Calculated properties

Task: estimate the r2SCAN+SOC result for a Ta2WMoC4(11-20) slab in No. 156 (5.9 Å thick layer).
Answer: work function Φ 4.3 eV

Q: What does r²SCAN give for the (110) surface of CoNi2 in C2/c (10.6 Å film)?
A: The mean nearest-neighbour (NN) spacing is 2.400 Å, the slab thickness d between the centres of the outermost atoms is 9.802 Å and the minimum interatomic distance is 2.353 Å.

Q: What does HSE06 give for a (001) film of Au2Cu3Al2 (about 13 Å thick (on the ordered crystal's own axes), with Si for the outermost Al)?
A: The work function Φ is 5.2 eV.

Task: estimate the PBEsol result for BaLaNO in No. 29.
Answer: polycrystalline transverse sound velocity 1.510 km s⁻¹ and θD from the mean sound velocity 179.4 K

Task: estimate the PBEsol+D3 result for a neutral vacant H site in InHS in No. 2 (24-atom host supercell).
Answer: M_tot per cell 1 Bohr magnetons and maximum local spin moment 0.916 Bohr magnetons

Task: estimate the HSE06 result for a substitutional Si impurity at the P site in ordered InP0.5Sb0.5 in No. 156 (1 out of 9).
Answer: substitutional energy 1.3 eV

Task: estimate the HSE06 result for a substitutional Eu impurity at the La site in La2YLuO6 in No. 14 (1 out of 8).
Answer: calculated largest energy gap near the Fermi level 3.315 eV, calculated electronic gap between occupied and empty levels 3.050 eV, M_tot per cell 6 Bohr magnetons and maximum local spin moment 5.956 Bohr magnetons

Task: estimate the HISS result for Rb2CaBr4 in No. 12.
Answer: calculated band gap 5.8 eV